First-principles data

AlP (F-43m) with C on 6.25% of the Al sites (1.5×10²¹ cm⁻³), periodic array of neutral dopants, at the undoped r2SCAN lattice, no spin-orbit coupling by TASK on r²SCAN geometries (remark: not checked against measurements; other states lie between the host-like edges) → computed doping-induced band gap change between the host-like band edges -0.095 eV
heavily doped ZnTe (F-43m) with 1.56% substitution of Te by I ([I] = 2.8×10²⁰ cm⁻³), periodic doping, neutral charge state, lattice vectors held at pristine r2SCAN+rVV10 values, SOC off by DFT-r2SCAN (remark: the same calculation in HSE06 missed its lab check) → computed doping-induced band gap change between the host-like band edges -0.014 eV
Zn₂SnO₄ (P₄₁₂₂) with 25% of the Sn sites occupied by Ta (3.1×10²¹ cm⁻³), periodic dopants in the neutral charge state, lattice vectors of the r2SCAN-relaxed undoped host, spin-orbit effects omitted by TASK on r²SCAN geometries (remark: the same calculation in HSE06 missed its lab check; dopant states pin the Fermi level, so the carrier count is an estimate) → computed doping-induced band gap change between the host-like band edges 0.242 eV
InP (F-43m) with Cl on 3.12% of the P sites (6.1×10²⁰ cm⁻³), periodic array of neutral dopants, at the undoped r2SCAN+rVV10 lattice, site symmetry m, no spin-orbit coupling by DFT-r2SCAN (remark: not checked against measurements; the host is distorted throughout the cell; other states lie between the host-like edges) → computed doping-induced band gap change between the host-like band edges 0.138 eV
heavily iodine-doped SnO₂ (P42/mnm) with 1.04% oxygen-site substitution (5.7×10²⁰ cm⁻³), periodic neutral dopants, r2SCAN lattice of the undoped material, dopant site symmetry m, SOC not included by LAK on r²SCAN geometries (remark: the same calculation in HSE06 missed its lab check; another form is close in energy, and other methods may prefer it) → computed doping-induced band gap change between the host-like band edges 0.059 eV
GaAs (F-43m) with Sb on 3.12% of the As sites (6.9×10²⁰ cm⁻³), periodic array of neutral dopants, at the undoped r2SCAN lattice, no spin-orbit coupling by TASK on r²SCAN geometries (remark: the same calculation in HSE06 missed its lab check) → computed doping-induced band gap change between the host-like band edges -0.031 eV
GaP (F-43m) with Si on 1.56% of the Ga sites (3.9×10²⁰ cm⁻³), periodic array of neutral dopants, at the undoped r2SCAN lattice, no spin-orbit coupling by LAK on r²SCAN geometries (remark: the same calculation in HSE06 missed its lab check) → computed doping-induced band gap change between the host-like band edges -0.049 eV
GaP (F-43m) with Mg on 1.56% of the Ga sites (3.9×10²⁰ cm⁻³), periodic array of neutral dopants, at the undoped r2SCAN lattice, no spin-orbit coupling by DFT-r2SCAN (remark: the same calculation in HSE06 missed its lab check) → computed doping-induced band gap change between the host-like band edges -0.015 eV
InGaZnO₄:La (R3m) at a doping concentration of 7.7×10²⁰ cm⁻³ (6.25% of In replaced), periodically doped crystal, Ga and Zn segregated by layer, neutral dopants, cell held at the pristine r2SCAN size and shape, no spin-orbit interaction by TASK on r²SCAN geometries (remark: the same calculation in HSE06 missed its lab check) → computed doping-induced band gap change between the host-like band edges 0.079 eV
heavily doped GaSb (F-43m) with 3.12% substitution of Ga by Zn ([Zn] = 5.5×10²⁰ cm⁻³), periodic doping, neutral charge state, lattice vectors held at pristine r2SCAN+rVV10 values, SOC off by TASK on r²SCAN geometries (remark: the same calculation in HSE06 missed its lab check) → computed doping-induced band gap change between the host-like band edges 0.004 eV
GaN (P63mc) at a doping level of 1.2×10²¹ cm⁻³ (2.78% substitution of Ga by Mn), non-SOC calculation, ordered array of charge-neutral dopants, undoped r2SCAN cell parameters, dopant point group 3m by DFT-r2SCAN (remark: not checked against measurements) → computed doping-induced band gap change between the host-like band edges 0.133 eV
HfS₂(P-3m1):Br_S 5.56%, 1.7×10²¹ cm⁻³, bulk layered material, ordered neutral dopants, lattice constants fixed at pristine r2SCAN+rVV10 values, SOC neglected by LAK on r²SCAN+rVV10 geometries (remark: the same calculation in HSE06 missed its lab check) → computed doping-induced band gap change between the host-like band edges 0.101 eV
ZnTe (F-43m) with As on 3.12% of the Te sites (5.6×10²⁰ cm⁻³), periodic array of neutral dopants, at the undoped r2SCAN+rVV10 lattice, no spin-orbit coupling by LAK on r²SCAN geometries (remark: the same calculation in HSE06 missed its lab check) → computed doping-induced band gap change between the host-like band edges -0.059 eV
heavily vanadium-doped 3C-SiC (F-43m) with 1.56% silicon-site substitution (7.6×10²⁰ cm⁻³), non-SOC calculation, ordered array of charge-neutral dopants, undoped r2SCAN cell parameters, dopant point group -42m by LAK on r²SCAN geometries (remark: not checked against measurements; another form is close in energy, and other methods may prefer it; other states lie between the host-like edges) → computed doping-induced band gap change between the host-like band edges 0.030 eV
O-substituted 2H-MoS₂ (P63/mmc, 2.08% of S replaced, N_O = 7.7×10²⁰ cm⁻³), bulk layered material, ordered neutral dopants, lattice constants fixed at pristine r2SCAN+rVV10 values, SOC neglected by TASK on r²SCAN+rVV10 geometries (remark: the same calculation in HSE06 missed its lab check; other states lie between the host-like edges; the band edge that is followed isn't the host's outermost in this method) → computed doping-induced band gap change between the host-like band edges 0.009 eV
In-doped MgZnO₂ (Pmc2₁), 12.5% In_Zn, 2.6×10²¹ cm⁻³, ordered alloy, periodically repeated neutral dopants, lattice constants fixed at the undoped r2SCAN values, no SOC by TASK on r²SCAN geometries (remark: the same calculation in HSE06 missed its lab check) → computed doping-induced band gap change between the host-like band edges -0.482 eV
Sb-doped ZnTe (F-43m, 6.25% of Te sites substituted, 1.1×10²¹ cm⁻³), periodic doping, neutral charge state, lattice vectors held at pristine r2SCAN+rVV10 values, SOC off by TASK on r²SCAN geometries (remark: the same calculation in HSE06 missed its lab check) → computed doping-induced band gap change between the host-like band edges -0.131 eV
heavily doped InAs (F-43m) with 3.12% substitution of As by Cl ([Cl] = 5.6×10²⁰ cm⁻³), periodic array of neutral dopants, at the undoped r2SCAN+rVV10 lattice, site symmetry mm2, no spin-orbit coupling by TASK on r²SCAN geometries (remark: not checked against measurements; the host is distorted throughout the cell; other states lie between the host-like edges) → computed doping-induced band gap change between the host-like band edges 0.284 eV
heavily Sn-doped Si₃Ge (P-4m2) with 1.04% substitution on the Si sublattice (3.8×10²⁰ cm⁻³), ordered (non-random) alloy, ordered array of neutral dopants, site adjacent to 2 Si and 2 Ge atoms, undoped-host r2SCAN cell, site point group C2v, SOC off by LAK on r²SCAN geometries (remark: the same calculation in HSE06 missed its lab check; another form is close in energy, and other methods may prefer it) → computed doping-induced band gap change between the host-like band edges -0.025 eV
Si:Ti (Fd-3m, 3.12 at.% substitutional, N_Ti = 1.5×10²¹ cm⁻³), periodic dopants in the neutral charge state, lattice vectors of the r2SCAN-relaxed undoped host, spin-orbit effects omitted by HSE06 on r²SCAN geometries (remark: this method missed its lab check; other states lie between the host-like edges) → computed doping-induced band gap change between the host-like band edges 0.085 eV
rutile GeO₂ (P42/mnm) containing 1.5×10²¹ cm⁻³ substitutional H on O sites (2.08% site fraction), periodic dopants in the neutral charge state, lattice vectors of the r2SCAN-relaxed undoped host, spin-orbit effects omitted by LAK on r²SCAN geometries (remark: the same calculation in HSE06 missed its lab check) → computed doping-induced band gap change between the host-like band edges 0.272 eV
heavily Te-doped GaAlAs₂ (P-4m2) with 3.12% substitution on the As sublattice (6.8×10²⁰ cm⁻³), ordered alloy, periodically repeated neutral dopants, lattice constants fixed at the undoped r2SCAN values, no SOC by HSE06 on r²SCAN geometries (remark: this method missed its lab check) → computed doping-induced band gap change between the host-like band edges -0.004 eV
anatase TiO₂ (I41/amd) with Hf/(Hf+Ti) = 6.25% (1.8×10²¹ cm⁻³), periodic dopants in the neutral charge state, lattice vectors of the r2SCAN-relaxed undoped host, spin-orbit effects omitted by DFT-r2SCAN (remark: the same calculation in HSE06 missed its lab check) → computed doping-induced band gap change between the host-like band edges 0.053 eV
heavily doped GaSb (F-43m) with 3.12% substitution of Ga by Sn ([Sn] = 5.5×10²⁰ cm⁻³), periodic doping, neutral charge state, lattice vectors held at pristine r2SCAN+rVV10 values, SOC off by DFT-r2SCAN (remark: the same calculation in HSE06 missed its lab check) → computed doping-induced band gap change between the host-like band edges -0.006 eV
hexagonal WSe₂ (2H, P63/mmc) with 6.25% Sb occupancy of the Se site (2.0×10²¹ Sb atoms/cm³), bulk layered material, ordered neutral dopants, lattice constants fixed at pristine r2SCAN+rVV10 values, SOC neglected by HSE06 on r²SCAN+rVV10 geometries (remark: this method missed its lab check) → computed doping-induced band gap change between the host-like band edges -0.156 eV
Cl-substituted 2H-WS₂ (P63/mmc, 1.56% of S replaced, N_Cl = 5.7×10²⁰ cm⁻³), 3D bulk layered phase, charge-neutral ordered dopants, undoped r2SCAN+rVV10 cell, dopant site with only a mirror plane (m), no spin-orbit by r²SCAN on r²SCAN+rVV10 geometries (remark: not checked against measurements; another form is close in energy, and other methods may prefer it; other states lie between the host-like edges) → computed doping-induced band gap change between the host-like band edges -0.020 eV
Ce-doped MgZnO₂ (Pmc2₁), 12.5% Ce_Mg, 2.6×10²¹ cm⁻³, ordered alloy, periodically repeated neutral dopants, lattice constants fixed at the undoped r2SCAN values, no SOC by HSE06 on r²SCAN geometries (remark: this method missed its lab check) → computed doping-induced band gap change between the host-like band edges -0.150 eV
In-site-doped In₂O₃ (Ia-3) with [Mo]/([Mo] + [In]) = 1.56% (4.8×10²⁰ cm⁻³), periodic supercell, dopant charge state q = 0, site next to 6 O, undoped r2SCAN cell parameters, site point group -3, SOC not included by DFT-r2SCAN (remark: the same calculation in HSE06 missed its lab check; another form is close in energy, and other methods may prefer it; dopant states pin the Fermi level, so the carrier count is an estimate) → computed doping-induced band gap change between the host-like band edges 0.041 eV
heavily doped GaSb (F-43m) with 3.12% substitution of Ga by Ca ([Ca] = 5.5×10²⁰ cm⁻³), periodic charge-neutral dopants, lattice of the undoped crystal from vdW-corrected r2SCAN (rVV10), site point group 3m, no spin-orbit coupling by TASK on r²SCAN geometries (remark: the same calculation in HSE06 missed its lab check; another form is close in energy, and other methods may prefer it) → computed doping-induced band gap change between the host-like band edges -0.007 eV
O-doped AlAs (F-43m, 6.25% of As sites substituted, 1.4×10²¹ cm⁻³), non-SOC calculation, ordered array of charge-neutral dopants, undoped r2SCAN cell parameters, dopant point group 3m by TASK on r²SCAN geometries (remark: not checked against measurements; other states lie between the host-like edges) → computed doping-induced band gap change between the host-like band edges 0.137 eV
Mo-substituted 2H-WS₂ (P63/mmc, 4.17% of W replaced, N_Mo = 7.7×10²⁰ cm⁻³), bulk layered material, ordered neutral dopants, lattice constants fixed at pristine r2SCAN+rVV10 values, SOC neglected by LAK on r²SCAN+rVV10 geometries (remark: the same calculation in HSE06 missed its lab check) → computed doping-induced band gap change between the host-like band edges -0.006 eV
MgZnO2 (Pmc21) with F on 6.25% of the O sites (2.6×10²¹ cm⁻³), ordered alloy, periodic array of neutral dopants, site beside 2 Mg and 2 Zn, at the undoped r2SCAN lattice, site symmetry m, no spin-orbit coupling by DFT-r2SCAN (remark: the same calculation in HSE06 missed its lab check; another form is close in energy, and other methods may prefer it) → computed doping-induced band gap change between the host-like band edges -0.116 eV